Relaxed structures from a DFT study of the etch step (*Ge)2(*GeH)GeBr + HF(g) → (*Ge)2GeBrF + *GeH2 (HF breaking the Ge-Ge dimer bond) on Ge(100)-(2×1), with one H on each dimer atom

They can include metastable forms, forms that only their symmetry keeps from distorting, and reference structures, such as a clean host or a free molecule. Many lattices were held, and may come from another functional. Learned potentials proposed many of the starting structures, and made any amorphous part.

A slab (1 Br, 1 F, 56 Ge and 24 H atoms), relaxed in r2SCAN+rVV10 with the first 32 atoms held:
82
Lattice="11.3135 0 0 0 11.3135 0 0 0 27.5" pbc="T T F"
H 3.677 0.849 6.007
H 9.331 0.846 6
H 4.808 1.98 6.007
H 10.467 1.982 6
H 0.846 3.674 6
H 6.505 3.677 6.007
H 1.982 4.811 6
H 7.637 4.808 6.007
H 3.674 6.503 6
H 9.334 6.505 6.007
H 4.811 7.639 6
H 10.465 7.637 6.007
H 0.849 9.334 6.007
H 6.503 9.331 6
H 1.98 10.465 6.007
H 7.639 10.467 6
Ge 2.828 0 6.937
Ge 8.485 0 6.937
Ge 0 2.828 6.937
Ge 5.657 2.828 6.937
Ge 2.828 5.657 6.937
Ge 8.485 5.657 6.937
Ge 0 8.485 6.937
Ge 5.657 8.485 6.937
Ge 1.414 1.414 8.352
Ge 7.071 1.414 8.352
Ge 4.243 4.243 8.352
Ge 9.899 4.243 8.352
Ge 1.414 7.071 8.352
Ge 7.071 7.071 8.352
Ge 4.243 9.899 8.352
Ge 9.899 9.899 8.352
Ge 11.289 0.023 9.763
Ge 2.811 2.848 9.765
Ge 8.508 2.804 9.765
Ge 0.023 5.634 9.761
Ge 5.635 5.677 9.762
Ge 2.847 8.465 9.764
Ge 8.463 8.507 9.763
Ge 5.679 11.294 9.761
Ge 4.244 1.412 11.1
Ge 7.067 4.237 11.095
Ge 9.903 7.072 11.089
Ge 1.412 9.901 11.094
Ge 9.898 1.413 11.268
Ge 1.413 4.239 11.26
Ge 4.241 7.067 11.26
Ge 7.073 9.905 11.26
Ge 5.663 2.821 12.476
Ge 8.49 5.651 12.451
Ge 0.001 8.483 12.462
Ge 2.827 11.311 12.463
Ge 8.483 0 12.735
Ge 0.005 2.825 12.729
Ge 2.819 5.658 12.725
Ge 5.644 8.5 12.711
Ge 1.499 1.331 14.025
Ge 6.985 1.482 14.05
Ge 4.284 4.138 14.026
Ge 9.825 4.325 14.018
Ge 7.169 7.027 13.988
Ge 1.332 7.153 14.028
Ge 9.984 9.817 14.022
Ge 4.161 9.985 14.025
Ge 6.211 5.12 15.181
Ge 5.124 0.515 15.318
Ge 3.353 2.275 15.318
Ge 7.981 3.344 15.289
Ge 10.783 6.184 15.289
Ge 9.021 7.957 15.29
Ge 2.304 9.012 15.291
Ge 0.533 10.78 15.288
H 2.939 2.679 16.747
H 8.341 3.044 16.75
H 11.152 5.8 16.74
H 8.614 8.336 16.73
H 2.686 8.629 16.738
H 0.145 11.164 16.735
H 5.498 0.091 16.751
Br 5.639 5.801 17.402
F 5.683 2.662 17.675
H 5.651 3.598 17.779

A slab (1 Br, 1 F, 56 Ge and 24 H atoms), relaxed in r2SCAN+rVV10 with the first 32 atoms held:
82
Lattice="11.3135 0 0 0 11.3135 0 0 0 27.5" pbc="T T F"
H 3.677 0.849 6.007
H 9.331 0.846 6
H 4.808 1.98 6.007
H 10.467 1.982 6
H 0.846 3.674 6
H 6.505 3.677 6.007
H 1.982 4.811 6
H 7.637 4.808 6.007
H 3.674 6.503 6
H 9.334 6.505 6.007
H 4.811 7.639 6
H 10.465 7.637 6.007
H 0.849 9.334 6.007
H 6.503 9.331 6
H 1.98 10.465 6.007
H 7.639 10.467 6
Ge 2.828 0 6.937
Ge 8.485 0 6.937
Ge 0 2.828 6.937
Ge 5.657 2.828 6.937
Ge 2.828 5.657 6.937
Ge 8.485 5.657 6.937
Ge 0 8.485 6.937
Ge 5.657 8.485 6.937
Ge 1.414 1.414 8.352
Ge 7.071 1.414 8.352
Ge 4.243 4.243 8.352
Ge 9.899 4.243 8.352
Ge 1.414 7.071 8.352
Ge 7.071 7.071 8.352
Ge 4.243 9.899 8.352
Ge 9.899 9.899 8.352
Ge 11.289 0.026 9.763
Ge 8.507 2.807 9.766
Ge 2.803 2.853 9.763
Ge 0.019 5.635 9.76
Ge 5.635 5.681 9.763
Ge 2.849 8.466 9.764
Ge 8.463 8.505 9.765
Ge 5.679 11.291 9.759
Ge 4.239 1.411 11.087
Ge 7.073 4.247 11.097
Ge 9.899 7.067 11.098
Ge 1.411 9.902 11.093
Ge 9.899 1.417 11.268
Ge 1.407 4.243 11.261
Ge 4.245 7.074 11.262
Ge 7.072 9.901 11.26
Ge 2.828 -0.001 12.46
Ge 5.661 2.821 12.451
Ge 8.493 5.649 12.478
Ge 0 8.484 12.459
Ge -0.001 2.831 12.737
Ge 2.814 5.669 12.714
Ge 5.655 8.494 12.726
Ge 8.487 11.308 12.727
Ge 1.495 1.329 14.021
Ge 6.989 1.488 14.018
Ge 4.285 4.142 13.991
Ge 7.175 7.026 14.027
Ge 1.326 7.152 14.023
Ge 9.98 9.813 14.021
Ge 4.159 9.983 14.025
Ge 9.83 4.326 14.054
Ge 6.194 5.099 15.18
Ge 5.129 0.529 15.289
Ge 3.355 2.29 15.293
Ge 7.97 3.33 15.295
Ge 10.798 6.189 15.32
Ge 9.037 7.961 15.318
Ge 2.299 9.012 15.287
Ge 0.529 10.781 15.284
H 5.514 0.155 16.739
H 2.978 2.695 16.735
H 8.634 8.378 16.746
H 2.681 8.631 16.735
H 0.147 11.165 16.732
H 8.269 2.973 16.757
H 11.223 5.817 16.752
Br 5.523 5.672 17.403
F 8.66 5.632 17.693
H 7.724 5.681 17.79

A slab (1 Br, 1 F, 56 Ge and 24 H atoms), relaxed in r2SCAN+rVV10 with the first 32 atoms held:
82
Lattice="11.3135 0 0 0 11.3135 0 0 0 27.5" pbc="T T F"
H 3.677 0.849 6.007
H 9.331 0.846 6
H 4.808 1.98 6.007
H 10.467 1.982 6
H 0.846 3.674 6
H 6.505 3.677 6.007
H 1.982 4.811 6
H 7.637 4.808 6.007
H 3.674 6.503 6
H 9.334 6.505 6.007
H 4.811 7.639 6
H 10.465 7.637 6.007
H 0.849 9.334 6.007
H 6.503 9.331 6
H 1.98 10.465 6.007
H 7.639 10.467 6
Ge 2.828 0 6.937
Ge 8.485 0 6.937
Ge 0 2.828 6.937
Ge 5.657 2.828 6.937
Ge 2.828 5.657 6.937
Ge 8.485 5.657 6.937
Ge 0 8.485 6.937
Ge 5.657 8.485 6.937
Ge 1.414 1.414 8.352
Ge 7.071 1.414 8.352
Ge 4.243 4.243 8.352
Ge 9.899 4.243 8.352
Ge 1.414 7.071 8.352
Ge 7.071 7.071 8.352
Ge 4.243 9.899 8.352
Ge 9.899 9.899 8.352
Ge 11.291 0.023 9.764
Ge 8.508 2.805 9.764
Ge 2.806 2.852 9.764
Ge 0.022 5.634 9.76
Ge 5.634 5.68 9.762
Ge 2.848 8.464 9.765
Ge 8.462 8.508 9.763
Ge 5.679 11.293 9.76
Ge 4.243 1.413 11.093
Ge 7.07 4.242 11.09
Ge 9.901 7.07 11.09
Ge 1.412 9.9 11.096
Ge 9.9 1.414 11.266
Ge 1.411 4.243 11.262
Ge 4.242 7.072 11.263
Ge 7.071 9.904 11.26
Ge 2.829 0 12.461
Ge 5.661 2.827 12.461
Ge 8.489 5.651 12.457
Ge 11.312 8.483 12.462
Ge 0.002 2.828 12.73
Ge 2.819 5.662 12.722
Ge 5.653 8.495 12.72
Ge 8.486 11.311 12.73
Ge 1.496 1.331 14.023
Ge 6.989 1.49 14.025
Ge 4.298 4.151 14.011
Ge 9.823 4.324 14.026
Ge 7.165 7.016 14.003
Ge 1.33 7.153 14.026
Ge 9.982 9.817 14.024
Ge 4.16 9.982 14.024
Ge 6.199 5.119 15.215
Ge 5.126 0.53 15.292
Ge 3.355 2.294 15.295
Ge 7.969 3.345 15.287
Ge 10.783 6.186 15.294
Ge 9.018 7.957 15.295
Ge 2.301 9.013 15.29
Ge 0.532 10.782 15.288
H 5.509 0.148 16.74
H 2.974 2.688 16.739
H 8.306 3.008 16.749
H 11.158 5.802 16.743
H 8.619 8.339 16.737
H 2.685 8.631 16.737
H 0.147 11.166 16.735
Br 5.613 5.725 17.408
F 9.314 0.584 20.415
H 9.363 0.154 21.229

A slab (1 Br, 1 F, 56 Ge and 24 H atoms), relaxed in r2SCAN+rVV10 with the first 32 atoms held:
82
Lattice="11.3135 0 0 0 11.3135 0 0 0 27.5" pbc="T T F"
H 3.677 0.849 6.007
H 9.331 0.846 6
H 4.808 1.98 6.007
H 10.467 1.982 6
H 0.846 3.674 6
H 6.505 3.677 6.007
H 1.982 4.811 6
H 7.637 4.808 6.007
H 3.674 6.503 6
H 9.334 6.505 6.007
H 4.811 7.639 6
H 10.465 7.637 6.007
H 0.849 9.334 6.007
H 6.503 9.331 6
H 1.98 10.465 6.007
H 7.639 10.467 6
Ge 2.828 0 6.937
Ge 8.485 0 6.937
Ge 0 2.828 6.937
Ge 5.657 2.828 6.937
Ge 2.828 5.657 6.937
Ge 8.485 5.657 6.937
Ge 0 8.485 6.937
Ge 5.657 8.485 6.937
Ge 1.414 1.414 8.352
Ge 7.071 1.414 8.352
Ge 4.243 4.243 8.352
Ge 9.899 4.243 8.352
Ge 1.414 7.071 8.352
Ge 7.071 7.071 8.352
Ge 4.243 9.899 8.352
Ge 9.899 9.899 8.352
Ge 11.291 0.022 9.764
Ge 8.508 2.805 9.764
Ge 2.806 2.852 9.764
Ge 0.022 5.634 9.76
Ge 5.633 5.68 9.762
Ge 2.848 8.464 9.765
Ge 8.462 8.508 9.763
Ge 5.679 11.293 9.76
Ge 4.244 1.413 11.093
Ge 7.07 4.242 11.09
Ge 9.901 7.071 11.089
Ge 1.412 9.9 11.096
Ge 9.9 1.414 11.266
Ge 1.411 4.243 11.262
Ge 4.243 7.072 11.263
Ge 7.071 9.903 11.26
Ge 2.829 0.001 12.461
Ge 5.661 2.828 12.46
Ge 8.49 5.651 12.455
Ge 11.311 8.484 12.462
Ge 0.002 2.828 12.73
Ge 2.82 5.662 12.722
Ge 5.652 8.495 12.72
Ge 8.486 11.312 12.729
Ge 1.497 1.332 14.023
Ge 6.989 1.492 14.025
Ge 4.297 4.15 14.011
Ge 9.821 4.322 14.025
Ge 7.164 7.014 14.001
Ge 1.33 7.153 14.026
Ge 9.981 9.816 14.024
Ge 4.16 9.983 14.025
Ge 6.197 5.12 15.216
Ge 5.127 0.529 15.293
Ge 3.356 2.292 15.297
Ge 7.967 3.345 15.289
Ge 10.782 6.185 15.292
Ge 9.017 7.955 15.292
Ge 2.299 9.013 15.288
Ge 0.531 10.783 15.285
H 5.511 0.147 16.741
H 2.973 2.687 16.74
H 11.159 5.802 16.742
H 8.618 8.336 16.735
H 2.682 8.633 16.737
H 0.147 11.166 16.734
H 8.307 3.008 16.751
Br 5.609 5.731 17.405
F 6.576 2.152 20.919
H 6.713 1.723 21.722

A slab (1 Br, 1 F, 56 Ge and 24 H atoms), relaxed in r2SCAN+rVV10 with the first 32 atoms held:
82
Lattice="11.3135 0 0 0 11.3135 0 0 0 27.5" pbc="T T F"
H 3.677 0.848 6.007
H 9.331 0.846 6
H 4.808 1.98 6.007
H 10.467 1.982 6
H 0.846 3.674 6
H 6.505 3.677 6.007
H 1.982 4.811 6
H 7.637 4.808 6.007
H 3.674 6.503 6
H 9.334 6.505 6.007
H 4.811 7.639 6
H 10.465 7.637 6.007
H 0.848 9.334 6.007
H 6.503 9.331 6
H 1.98 10.465 6.007
H 7.639 10.467 6
Ge 2.828 0 6.937
Ge 8.485 0 6.937
Ge 0 2.828 6.937
Ge 5.657 2.828 6.937
Ge 2.828 5.657 6.937
Ge 8.485 5.657 6.937
Ge 0 8.485 6.937
Ge 5.657 8.485 6.937
Ge 1.414 1.414 8.352
Ge 7.071 1.414 8.352
Ge 4.243 4.243 8.352
Ge 9.899 4.243 8.352
Ge 1.414 7.071 8.352
Ge 7.071 7.071 8.352
Ge 4.243 9.899 8.352
Ge 9.899 9.899 8.352
Ge 11.289 0.024 9.766
Ge 2.832 2.843 9.767
Ge 8.514 2.8 9.768
Ge 0.007 5.641 9.757
Ge 5.631 5.683 9.766
Ge 2.848 8.465 9.765
Ge 8.47 8.481 9.769
Ge 5.673 11.307 9.757
Ge 4.278 1.433 11.14
Ge 7.071 4.244 11.092
Ge 9.88 7.035 11.141
Ge 1.413 9.901 11.097
Ge 1.416 4.247 11.21
Ge 7.068 9.899 11.21
Ge 9.901 1.412 11.277
Ge 4.239 7.075 11.267
Ge 2.835 0.004 12.465
Ge 5.713 2.862 12.532
Ge 8.453 5.601 12.536
Ge 11.308 8.48 12.464
Ge 0.029 2.865 12.691
Ge 2.778 5.668 12.694
Ge 5.647 8.536 12.693
Ge 8.45 11.286 12.693
Ge 1.489 1.348 13.998
Ge 4.22 4.146 13.993
Ge 7.166 7.095 13.995
Ge 1.322 7.161 14.039
Ge 9.967 9.825 13.999
Ge 4.155 9.99 14.04
Ge 7.027 1.46 14.062
Ge 9.857 4.286 14.064
Ge 0.513 10.803 15.248
Ge 5.13 0.531 15.31
Ge 3.34 2.28 15.307
Ge 5.729 5.583 15.255
Ge 10.782 6.185 15.312
Ge 9.033 7.975 15.308
Ge 2.271 9.044 15.288
H 9.859 1.451 15.403
Ge 8.767 2.547 15.383
F 6.821 4.5 16.131
H 2.955 2.694 16.744
H 8.618 8.363 16.744
H 0.14 11.175 16.701
H 5.487 0.149 16.764
H 8.45 2.861 16.839
H 11.165 5.827 16.766
H 2.58 8.734 16.764
Br 4.652 6.641 17.026
